## WC (P6̄m2), unsupported (0001) film with a thickness of 0.99 nm, made, 7-atomic-layer slab, W termination on both surfaces, 300 K, current ∥ [11̄00]
RPBE on rescaled r2SCAN geometries results
remark: not checked against measurements
width-normalised ballistic conductance for a chemical potential shift of -0.2 eV: 6.88 G₀/nm
width-normalised ballistic conductance for a chemical potential shift of -0.1 eV: 6.69 G₀/nm
width-normalised ballistic conductance for a chemical potential shift of +0.1 eV: 5.72 G₀/nm
width-normalised ballistic conductance for a chemical potential shift of +0.2 eV: 5.09 G₀/nm

## Au (Fm-3m), free-standing 1.24 nm thick (100) film, 6 atomic layers, 300 K, current along [011]
RPBE on rescaled r2SCAN geometries results
remark: not checked against measurements
Sharvin conductance per unit width: 13.4 G₀/nm
ballistic Landauer conductance per cross-sectional area G/A: 0.822 ×10¹⁵ S/m²
ballistic conductance per unit area relative to bulk: 0.942
ratio of electrical conductivity to that of the bulk for a common constant relaxation time: 0.899

## Cu (Fm3̄m), unsupported (110) film with a thickness of 0.76 nm, made, 6 layers of atoms, upper face decorated with ordered hydrogen adatoms (5.5 nm⁻²), J ∥ [11̄0], T = 300 K
DFT-r2SCAN results
remark: not checked against measurements
width-normalised ballistic conductance for a chemical potential shift of -0.2 eV: 7.84 G₀/nm
width-normalised ballistic conductance for a chemical potential shift of -0.1 eV: 7.33 G₀/nm
width-normalised ballistic conductance for a chemical potential shift of +0.1 eV: 7.44 G₀/nm
width-normalised ballistic conductance for a chemical potential shift of +0.2 eV: 7.33 G₀/nm

## RhAl (Pm-3m), free-standing 1.8 nm thick (111) film, 21 atomic layers, both faces Al-terminated, 300 K, current along [1-21]
PBEsol + non-self-consistent spin-orbit coupling on rescaled r2SCAN geometries results
remark: not checked against measurements
Sharvin conductance per unit width: 10.6 G₀/nm
ballistic Landauer conductance per cross-sectional area G/A: 0.456 ×10¹⁵ S/m²
ballistic conductance per unit area relative to bulk: 1.05
ratio of electrical conductivity to that of the bulk for a common constant relaxation time: 0.792

## CoSi₂ (Fm3̄m), unsupported (110) film with a thickness of 0.75 nm, made, 4 layers of atoms, upper face decorated with ordered fluorine adatoms (5 nm⁻²), J ∥ [11̄0], T = 300 K
RPBE on rescaled r2SCAN geometries results
remark: not checked against measurements
width-normalised ballistic conductance for a chemical potential shift of -0.2 eV: 5.42 G₀/nm
width-normalised ballistic conductance for a chemical potential shift of -0.1 eV: 5.20 G₀/nm
width-normalised ballistic conductance for a chemical potential shift of +0.1 eV: 5.56 G₀/nm
width-normalised ballistic conductance for a chemical potential shift of +0.2 eV: 5.26 G₀/nm

## Ag (Fm-3m), free-standing 0.62 nm thick (100) film, 3 atomic layers, 300 K, current along [001]
PBEsol on rescaled r2SCAN geometries results
remark: not checked against measurements
width-normalised ballistic conductance for a chemical potential shift of -0.2 eV: 6.64 G₀/nm
width-normalised ballistic conductance for a chemical potential shift of -0.1 eV: 6.89 G₀/nm
width-normalised ballistic conductance for a chemical potential shift of +0.1 eV: 7.53 G₀/nm
width-normalised ballistic conductance for a chemical potential shift of +0.2 eV: 7.67 G₀/nm

## TiAl (P4/mmm), unsupported (110) film with a thickness of 0.7 nm, made, indices of the four-atom cell, 5 atomic layers, both faces Al-terminated, 300 K, current along [1-10]
DFT-r2SCAN results
remark: not checked against measurements; magnetic here, unlike the bulk, perhaps spuriously; functionals differ widely on its moments
width-normalised ballistic conductance for a chemical potential shift of -0.2 eV: 7.22 G₀/nm
width-normalised ballistic conductance for a chemical potential shift of -0.1 eV: 6.97 G₀/nm
width-normalised ballistic conductance for a chemical potential shift of +0.1 eV: 6.67 G₀/nm
width-normalised ballistic conductance for a chemical potential shift of +0.2 eV: 6.00 G₀/nm

## Ir (Fm3̄m), unsupported (110) film with a thickness of 1.09 nm, made, 8 layers of atoms, upper face decorated with ordered oxygen adatoms (9.5 nm⁻²), J ∥ [001], T = 300 K
RPBE on rescaled r2SCAN geometries results
remark: not checked against measurements
Sharvin conductance per unit width: 14.8 G₀/nm
ballistic Landauer conductance per cross-sectional area G/A: 1.04 ×10¹⁵ S/m²
ballistic conductance per unit area relative to bulk: 0.518
ratio of electrical conductivity to that of the bulk for a common constant relaxation time: 0.232

## Ta (Im3̄m), unsupported (111) film with a thickness of 0.67 nm, made, 7 ML, T = 300 K, I ∥ [101̄]
DFT-r2SCAN results
remark: not checked against measurements; magnetic here, unlike the bulk, perhaps spuriously; functionals differ widely on its moments
Sharvin conductance per unit width: 3.99 G₀/nm
ballistic Landauer conductance per cross-sectional area G/A: 0.462 ×10¹⁵ S/m²
ballistic conductance per unit area relative to bulk: 0.272
ratio of electrical conductivity to that of the bulk for a common constant relaxation time: 0.160
relative contribution of the majority spin channel to the total ballistic conductance: 51 %

## RuAl (Pm-3m), free-standing 0.63 nm thick (110) film, 3 atomic layers, with 7.9 O atoms/nm² adsorbed in an ordered layer on the top face, 300 K, current along [001]
RPBE on rescaled r2SCAN geometries results
remark: not checked against measurements; functionals differ widely on its moments
width-normalised ballistic conductance for a chemical potential shift of -0.2 eV: 11.1 G₀/nm
width-normalised ballistic conductance for a chemical potential shift of -0.1 eV: 10.6 G₀/nm
width-normalised ballistic conductance for a chemical potential shift of +0.1 eV: 9.01 G₀/nm
width-normalised ballistic conductance for a chemical potential shift of +0.2 eV: 7.82 G₀/nm

## TaAs (I4₁md), unsupported (112) film with a thickness of 1.8 nm, made, asymmetric slab of 16 atomic layers, Ta-terminated top surface, T = 300 K, transport along [111̄]
DFT-r2SCAN results
remark: not checked against measurements; magnetic here, unlike the bulk, perhaps spuriously; functionals differ widely on its moments; very sensitive to the Fermi level
Sharvin conductance per unit width: 1.36 G₀/nm
ballistic Landauer conductance per cross-sectional area G/A: 0.0587 ×10¹⁵ S/m²
ballistic conductance per unit area relative to bulk: 2.39
ratio of electrical conductivity to that of the bulk for a common constant relaxation time: 0.908
relative contribution of the majority spin channel to the total ballistic conductance: 50 %

## NiSi (Pnma), unsupported (010) film with a thickness of 1.34 nm, made, 8 ML, T = 300 K, I ∥ [001]
DFT-r2SCAN results
remark: not checked against measurements
width-normalised ballistic conductance for a chemical potential shift of -0.2 eV: 6.69 G₀/nm
width-normalised ballistic conductance for a chemical potential shift of -0.1 eV: 8.34 G₀/nm
width-normalised ballistic conductance for a chemical potential shift of +0.1 eV: 7.87 G₀/nm
width-normalised ballistic conductance for a chemical potential shift of +0.2 eV: 7.57 G₀/nm

## Ru (P6₃/mmc), unsupported (101̄0) film with a thickness of 0.7 nm, made, 6 atomic layers, both surfaces Ru-terminated and cleaved 0.78 Å above the next layer, T = 300 K, transport along [12̄10]
DFT-r2SCAN results
remark: not checked against measurements; magnetic here, unlike the bulk, perhaps spuriously; functionals differ widely on its moments
Sharvin conductance per unit width: 14.8 G₀/nm
ballistic Landauer conductance per cross-sectional area G/A: 1.62 ×10¹⁵ S/m²
ballistic conductance per unit area relative to bulk: 1.11
ratio of electrical conductivity to that of the bulk for a common constant relaxation time: 0.820
relative contribution of the majority spin channel to the total ballistic conductance: 50 %

## Os (P6₃/mmc), unsupported (112̄0) film with a thickness of 0.69 nm, made, 5 ML, T = 300 K, I ∥ [0001]
PBEsol + non-self-consistent spin-orbit coupling on rescaled r2SCAN geometries results
remark: not checked against measurements
Sharvin conductance per unit width: 9.60 G₀/nm
ballistic Landauer conductance per cross-sectional area G/A: 1.09 ×10¹⁵ S/m²
ballistic conductance per unit area relative to bulk: 0.782
ratio of electrical conductivity to that of the bulk for a common constant relaxation time: 0.343

## NbP (I41md), free-standing 0.66 nm thick (112) film, 6 atomic layers, unlike faces with the top one Nb-terminated, 300 K, current along [11-1]
PBEsol + non-self-consistent spin-orbit coupling on rescaled r2SCAN geometries results
remark: not checked against measurements; functionals differ widely on its moments
Sharvin conductance per unit width: 3.13 G₀/nm
ballistic Landauer conductance per cross-sectional area G/A: 0.372 ×10¹⁵ S/m²
ballistic conductance per unit area relative to bulk: 10.6
ratio of electrical conductivity to that of the bulk for a common constant relaxation time: 5.58

## Mo (Im3̄m), unsupported (100) film with a thickness of 3.94 nm, made, 25 ML, T = 300 K, I ∥ [011]
PBEsol on rescaled r2SCAN geometries results
remark: not checked against measurements
width-normalised ballistic conductance for a chemical potential shift of -0.2 eV: 43.4 G₀/nm
width-normalised ballistic conductance for a chemical potential shift of -0.1 eV: 46.5 G₀/nm
width-normalised ballistic conductance for a chemical potential shift of +0.1 eV: 43.2 G₀/nm
width-normalised ballistic conductance for a chemical potential shift of +0.2 eV: 47.7 G₀/nm

## MoSi₂ (I4/mmm), unsupported (001) film with a thickness of 0.78 nm, made, atomic layers: 6, termination: Si on Mo (both surfaces), as-cut outer layer spacing: 1.29 Å, adsorbate: H (ordered, top surface), coverage: 9.7 atoms/nm², temperature: 300 K, current direction: [110]
RPBE on rescaled r2SCAN geometries results
remark: not checked against measurements
width-normalised ballistic conductance for a chemical potential shift of -0.2 eV: 4.57 G₀/nm
width-normalised ballistic conductance for a chemical potential shift of -0.1 eV: 4.88 G₀/nm
width-normalised ballistic conductance for a chemical potential shift of +0.1 eV: 6.83 G₀/nm
width-normalised ballistic conductance for a chemical potential shift of +0.2 eV: 5.60 G₀/nm

## Al3Sc (Pm-3m), free-standing 0.71 nm thick (111) film, 3 atomic layers, with 3.5 Cl atoms/nm² adsorbed in an ordered layer on the top face, 300 K, current along [10-1]
RPBE on rescaled r2SCAN geometries results
remark: not checked against measurements
width-normalised ballistic conductance for a chemical potential shift of -0.2 eV: 3.43 G₀/nm
width-normalised ballistic conductance for a chemical potential shift of -0.1 eV: 2.49 G₀/nm
width-normalised ballistic conductance for a chemical potential shift of +0.1 eV: 3.52 G₀/nm
width-normalised ballistic conductance for a chemical potential shift of +0.2 eV: 3.21 G₀/nm

## IrSi (Pnma), unsupported (100) film with a thickness of 0.55 nm, made, 6 atomic planes, Si termination top and bottom, bulk-truncated d_12(Si–Ir) = 1.00 Å, 300 K, I ∥ [001]
DFT-r2SCAN results
remark: not checked against measurements
width-normalised ballistic conductance for a chemical potential shift of -0.2 eV: 5.75 G₀/nm
width-normalised ballistic conductance for a chemical potential shift of -0.1 eV: 4.11 G₀/nm
width-normalised ballistic conductance for a chemical potential shift of +0.1 eV: 3.81 G₀/nm
width-normalised ballistic conductance for a chemical potential shift of +0.2 eV: 5.88 G₀/nm

## NiAl (Pm3̄m), unsupported (110) film with a thickness of 3.04 nm, made, 15 layers of atoms, upper face decorated with ordered fluorine adatoms (8.6 nm⁻²), J ∥ [001], T = 300 K
RPBE on rescaled r2SCAN geometries results
remark: not checked against measurements
width-normalised ballistic conductance for a chemical potential shift of -0.2 eV: 31.8 G₀/nm
width-normalised ballistic conductance for a chemical potential shift of -0.1 eV: 33.1 G₀/nm
width-normalised ballistic conductance for a chemical potential shift of +0.1 eV: 32.6 G₀/nm
width-normalised ballistic conductance for a chemical potential shift of +0.2 eV: 32.6 G₀/nm

## RuSi (Pm3̄m), unsupported (111) film with a thickness of 1.09 nm, made, 13-atomic-layer slab, Si termination on both surfaces, 300 K, current ∥ [101̄]
PBEsol + non-self-consistent spin-orbit coupling on rescaled r2SCAN geometries results
remark: not checked against measurements
width-normalised ballistic conductance for a chemical potential shift of -0.2 eV: 8.33 G₀/nm
width-normalised ballistic conductance for a chemical potential shift of -0.1 eV: 7.38 G₀/nm
width-normalised ballistic conductance for a chemical potential shift of +0.1 eV: 6.17 G₀/nm
width-normalised ballistic conductance for a chemical potential shift of +0.2 eV: 6.09 G₀/nm

## IrAl (Pm3̄m), unsupported (100) film with a thickness of 3.14 nm, made, 21-atomic-layer slab, Al termination on both surfaces, 300 K, current ∥ [010]
RPBE on rescaled r2SCAN geometries results
remark: not checked against measurements
width-normalised ballistic conductance for a chemical potential shift of -0.2 eV: 12.7 G₀/nm
width-normalised ballistic conductance for a chemical potential shift of -0.1 eV: 13.9 G₀/nm
width-normalised ballistic conductance for a chemical potential shift of +0.1 eV: 18.7 G₀/nm
width-normalised ballistic conductance for a chemical potential shift of +0.2 eV: 23.2 G₀/nm

## NbAs (I4₁md), unsupported (001) film with a thickness of 1.18 nm, made, thickness: 8 atomic layers, termination: asymmetric (Nb on top), top-side adsorbate: ordered N at 8.3 atoms/nm², temperature: 300 K, transport axis: in-plane <100> with the higher conductance
RPBE on rescaled r2SCAN geometries results
remark: not checked against measurements
width-normalised ballistic conductance for a chemical potential shift of -0.2 eV: 7.58 G₀/nm
width-normalised ballistic conductance for a chemical potential shift of -0.1 eV: 7.73 G₀/nm
width-normalised ballistic conductance for a chemical potential shift of +0.1 eV: 4.96 G₀/nm
width-normalised ballistic conductance for a chemical potential shift of +0.2 eV: 4.37 G₀/nm

## Nb (Im3̄m), unsupported (110) film with a thickness of 1.17 nm, made, 5 ML, T = 300 K, I ∥ [11̄1̄]
PBEsol + non-self-consistent spin-orbit coupling on rescaled r2SCAN geometries results
remark: not checked against measurements
Sharvin conductance per unit width: 20.5 G₀/nm
ballistic Landauer conductance per cross-sectional area G/A: 1.37 ×10¹⁵ S/m²
ballistic conductance per unit area relative to bulk: 0.714
ratio of electrical conductivity to that of the bulk for a common constant relaxation time: 0.591

## MoP (P6̄m2), unsupported (0001) film with a thickness of 1.75 nm, made, 11-atomic-layer slab, Mo termination on both surfaces, 300 K, current ∥ [11̄00]
DFT-r2SCAN results
remark: not checked against measurements
width-normalised ballistic conductance for a chemical potential shift of -0.2 eV: 14.3 G₀/nm
width-normalised ballistic conductance for a chemical potential shift of -0.1 eV: 12.9 G₀/nm
width-normalised ballistic conductance for a chemical potential shift of +0.1 eV: 11.8 G₀/nm
width-normalised ballistic conductance for a chemical potential shift of +0.2 eV: 12.3 G₀/nm

## CuAl₂ (I4/mcm), unsupported (101) film with a thickness of 0.37 nm, made, 6 atomic planes, Al termination top and bottom, bulk-truncated d_12(Al–Cu) = 0.34 Å, 300 K, I ∥ [11̄1̄]
DFT-r2SCAN results
remark: not checked against measurements
Sharvin conductance per unit width: 4.29 G₀/nm
ballistic Landauer conductance per cross-sectional area G/A: 0.889 ×10¹⁵ S/m²
ballistic conductance per unit area relative to bulk: 0.931
ratio of electrical conductivity to that of the bulk for a common constant relaxation time: 0.498

## Rh (Fm-3m), free-standing 0.44 nm thick (111) film, 2 atomic layers, 300 K, current along [10-1]
PBEsol on rescaled r2SCAN geometries results
remark: not checked against measurements; the relaxation wasn't fully converged
width-normalised ballistic conductance for a chemical potential shift of -0.2 eV: 12.5 G₀/nm
width-normalised ballistic conductance for a chemical potential shift of -0.1 eV: 12.3 G₀/nm
width-normalised ballistic conductance for a chemical potential shift of +0.1 eV: 12.0 G₀/nm
width-normalised ballistic conductance for a chemical potential shift of +0.2 eV: 11.5 G₀/nm

## TiN (Fm3̄m), unsupported (100) film with a thickness of 0.64 nm, made, 3 layers of atoms, upper face decorated with ordered oxygen adatoms (5.6 nm⁻²), J ∥ [011], T = 300 K
PBEsol on rescaled r2SCAN geometries results
remark: not checked against measurements; partly reconstructed from the ideal cut
Sharvin conductance per unit width: 6.39 G₀/nm
ballistic Landauer conductance per cross-sectional area G/A: 0.785 ×10¹⁵ S/m²
ballistic conductance per unit area relative to bulk: 0.619
ratio of electrical conductivity to that of the bulk for a common constant relaxation time: 0.498
ballistic conductance ratio G/G_clean (same crystallographic direction): 0.656

## Al (Fm3̄m), unsupported (111) film with a thickness of 0.69 nm, made, 3 layers of atoms, upper face decorated with ordered oxygen adatoms (7.3 nm⁻²), J ∥ [101̄], T = 300 K
RPBE on rescaled r2SCAN geometries results
remark: not checked against measurements
width-normalised ballistic conductance for a chemical potential shift of -0.2 eV: 6.30 G₀/nm
width-normalised ballistic conductance for a chemical potential shift of -0.1 eV: 6.11 G₀/nm
width-normalised ballistic conductance for a chemical potential shift of +0.1 eV: 5.43 G₀/nm
width-normalised ballistic conductance for a chemical potential shift of +0.2 eV: 4.91 G₀/nm

## WSi2 (I4/mmm), free-standing 0.39 nm thick (001) film, 3 atomic layers, both faces Si-terminated and cut 1.29 Å above the next W layer, 300 K, current along [110]
PBEsol on rescaled r2SCAN geometries results
remark: not checked against measurements; a lower magnetic state may have been missed
width-normalised ballistic conductance for a chemical potential shift of -0.2 eV: 6.58 G₀/nm
width-normalised ballistic conductance for a chemical potential shift of -0.1 eV: 7.96 G₀/nm
width-normalised ballistic conductance for a chemical potential shift of +0.1 eV: 7.12 G₀/nm
width-normalised ballistic conductance for a chemical potential shift of +0.2 eV: 7.26 G₀/nm

## CoSi (P2₁3), unsupported (110) film with a thickness of 1.24 nm, made, 24 layers of atoms, both sides ending in Si and cut 0.58 Å out from the next Co/Si plane, temperature 300 K, conduction along [001]
DFT-r2SCAN results
remark: not checked against measurements; magnetic here, unlike the bulk, perhaps spuriously; functionals differ widely on its moments
Sharvin conductance per unit width: 2.50 G₀/nm
ballistic Landauer conductance per cross-sectional area G/A: 0.156 ×10¹⁵ S/m²
ballistic conductance per unit area relative to bulk: 2.38
ratio of electrical conductivity to that of the bulk for a common constant relaxation time: 2.80
relative contribution of the majority spin channel to the total ballistic conductance: 58 %

## W (Im3̄m), unsupported (110) film with a thickness of 2.92 nm, made, 13 ML, T = 300 K, I ∥ [11̄1̄]
DFT-r2SCAN results
remark: not checked against measurements
width-normalised ballistic conductance for a chemical potential shift of -0.2 eV: 32.0 G₀/nm
width-normalised ballistic conductance for a chemical potential shift of -0.1 eV: 32.7 G₀/nm
width-normalised ballistic conductance for a chemical potential shift of +0.1 eV: 37.3 G₀/nm
width-normalised ballistic conductance for a chemical potential shift of +0.2 eV: 40.8 G₀/nm